Calculated properties

## AuSiP [R3m, No. 160]
r²SCAN+rVV10 results
ρ: 7.07 g cm⁻³
energy relative to competing phases: -97 meV/atom
cohesion energy: 4.26 eV atom⁻¹